First-principles data

r²SCAN+rVV10 predicts that 2H-MoTe2 in P6_3/mmc has a vacuum level difference across the freestanding monolayer of 0.00 eV. the study of doping limits (r²SCAN, against HSE06's band edges) gives BaS in P6_3/mmc a VBM-referenced Fermi energy at the hole-doping limit of -0.01 eV, a CBM energy minus n-type Fermi-level pinning energy of -1.39 eV and a larger of the n-type and p-type doping limits of -0.01 eV. r²SCAN+rVV10 gives ZnSbSe2S in P-3m1 a mean atomic volume of 24.3 Å³/atom. r²SCAN gives HgZnO2 in R-3m (elements: metals) a lowest antisite pair formation energy of 1.61 eV. the study of a defect (r²SCAN, against HSE06's band edges) predicts that interstitial hydrogen in Rb2Cu2HfTe4 in P4_2/mcm has a ΔE_form(H_i, q = +1) at the VBM of 1.20 eV. r²SCAN gives CsCu2VSe4(010) in Ama2 a γ_surf of 0.13 J m⁻². r²SCAN predicts that Cu2Ta4O11(11-1) in C2/c has a γ_surf of 1.15 J m⁻². r²SCAN predicts that TiCoGa5 in I4/mmm has a B_0 of 114 GPa. r²SCAN, with faces that a learned potential relaxed and DFT didn't predicts that CsLa5Ni12Ge12 in P2/c has an E_form of a 5 nm particle from MLFF-relaxed slabs not re-relaxed in DFT of -0.456 eV per atom. r²SCAN gives CoMnTe2 in P-3m1 a rigidity modulus of 31 GPa and an elastic modulus of 82 GPa. r²SCAN predicts that Li4Cu2SbAsS8 in Cm has a theoretical E_gap of 0.80 eV. r²SCAN gives Ru4Cu in P-3m1 a net spin moment of 0.00 μB per atom.